First-principles data

Compound	Symmetry	System	Theory	Remark	Result
excess Sb atom dissolved in OSG (SiCOH) with 1 methyl : 3 Si	-	in charge state +1, E_F = (E_VBM + E_CBM)/2, averaged over the most favourable site per cell	r²SCAN+rVV10 on r²SCAN geometries	not checked against measurements; the glass is a bond-switching model	E_sol (ref. bulk Sb) 2.65 eV; formation energy with μ_Sb set to the energy of an isolated Sb atom -0.14 eV
CoSi2	Fm-3m	Ca on Si's site, rich limits set by the pure elements or spontaneous vacancies, ignoring other compounds	optB86b-vdW on r²SCAN geometries	not checked against measurements	Ca impurity formation energy in the Co-rich limit, referenced to bulk Ca 1.87 eV; Ca impurity formation energy in the Si-rich limit, referenced to bulk Ca 2.54 eV